When mikasaite (Fe2S3O12) is calculated with PBEsol, the a-axis length is 8.281 Å, the cell parameter along the c axis is 22.39 Å, the D_calc is 2.996 g/cm^3, the average nearest-neighbor distance is 1.538 Å, the minimum first-shell coordination distance d_min of O is 1.475 Å and the distance from oxygen to the furthest atom in its first coordination sphere is 1.482 Å. Measurements on Fe2S3O12 (R-3) find a = 8.236, c = 22.179 Å (rhombohedral, single crystal, X-ray diffraction) and a density of 3.1 g/cm³ (rhombohedral, 298 K).
We ran PBE on ordered Ta0.5Nb0.5N in #5 ([100] axis strained uniaxially by -3.6%) and found that its a-axis length is 3.968 Å, its b-axis lattice constant is 10.37 Å, its cell parameter along the c axis is 6.542 Å, its D_calc is 11.73 g/cm^3, its average nearest-neighbor distance is 2.160 Å and its minimum first-shell coordination distance d_min of N is 2.158 Å.